InGaZnO4 in P2/m, vacancy of In, Ga and Zn ordered in rows, charge -1, spin 1, on the In site with 6 O at a mean 2.19 Å, about C2h symmetry, nucleus: Zn with 5 O at 1.96 to 2.21 Å, 2.02 Å from the atom with the most spin, mean of 2 alike by HSE06 hybrid DFT (remark: this charge is never the stable one; the isotropic part lacks core polarization) → isotropic part of the zinc-67 hyperfine coupling -8.65 MHz, ⁶⁷Zn anisotropic hyperfine constant b (A∥ = a + 2b) 0.96 MHz
wurtzite zinc oxide in No. 186, O-site vacancy complexed with a Zn-site vacancy, charge +1, spin 1/2, about C1 symmetry, nucleus: Zn with 4 O at 1.93 to 2.00 Å, 2.0 Å from the atom with the most spin, the higher in isotropic coupling's size of 2 such by PBEsol on HSE06 geometries (remark: the isotropic part lacks core polarization) → isotropic part of the zinc-67 hyperfine coupling -13.0 MHz, ⁶⁷Zn anisotropic hyperfine constant b (A∥ = a + 2b) 2.51 MHz